DFT-PBEsol gives the band of the bend of SiH bonded to three Si (4 modes per cell) at the reacting site after the step SiH2Cl* → SiH* + HCl(g) (at two bonded surface atoms (Si-SiH2Cl and Si-H)) on otherwise H-passivated (110) surface of Si (slab model with a cell area of 1.3 nm²) (remark: not checked against measurements; the product may have lower forms) a surface-normal component of the infrared intensity per cell of 0.9 km/mol.